Calculated properties

| compound | symmetry | system | experiment | functional | remark | result |
|---|---|---|---|---|---|---|
| monoclinic In₃AlPAs₃ | Pm | - | - | PBEsol+D3(BJ) | - | calculated width of the largest electronic gap close to EF 0.384 eV; calculated energy gap between occupied and unoccupied states 0.384 eV |
| corundum-type In2O3 | R-3c | (11-20) surface, 11.0 Å film | In2O3 (Ia-3): electron affinity 4.5 eV | TASK | - | EA 4.77 eV |
| trigonal NbTi₂Si₂C₅ | P3m1 | neutral C on the Si site (site 1 of 2), 30-atom simulation cell | - | r²SCAN | - | average DOS within approximately ±0.4 eV of the Fermi level 0.274 states/eV per atom |
| trigonal KNaAsH | P3m1 | - | - | PBEsol | - | single-crystal elastic constant C44 4.16 GPa; Poisson's ratio (Voigt–Reuss–Hill average) 0.283; polycrystalline longitudinal elastic wave velocity vl 3.472 km s⁻¹; S-wave velocity of the polycrystalline material 1.911 km s⁻¹; Debye temperature ΘD from the average sound velocity 220.0 K |
| rhombohedral Mg₄AuZn₃ | R-3m | (10-10) face, 6.6-Å-thick slab | - | r²SCAN | - | average DOS within approximately ±0.2 eV of the Fermi level 0.386 states/eV per atom |
| orthorhombic Sr₂AlInBi₄ | Pmma | - | - | MACE-MPA-0 (machine-learned potential) | - | volume per atom 31.1 Å^3/atom |
| monoclinic CsAlSe₂ | C2/c | (001) face, 11.1-Å-thick slab | - | HSE06 | - | mean NN distance 2.675 Å; film thickness t from the outermost nuclear positions 10.13 Å; min. internuclear distance 2.213 Å |
| YIrZn4 | F-43m | neutral Ir-on-Y antisite, 24-atom cell, from the pure elements | - | PBEsol | doubtful | formation energy E_f 3.71 eV |
| ZrAu₂ | - | (110)-oriented film, approx. thickness 10 Å, Cd instead of the outermost Au | - | PBEsol | - | electron work function 4.19 eV |
| orthorhombic BaAl₂S₂Se₂ | Cccm | - | - | HSE06 | - | calculated width of the largest electronic gap close to EF 4.314 eV; calculated energy gap between occupied and unoccupied states 4.314 eV |
| tetragonal Ta₃Nb₂ | I4/mmm | Hf-on-Ta substitution (next to 4 Nb and 4 Ta), substituted fraction x = 1/15 | - | PBEsol | - | average DOS within approximately ±0.4 eV of the Fermi level 1.374 states/eV per atom |
| magnesium metasilicate post-perovskite | Cmcm | Cr-on-Mg substitution, substituted fraction x = 1/12 | - | N12 | - | net spin magnetization integrated over the cell 4 Bohr magnetons; maximum local spin moment 3.576 Bohr magnetons |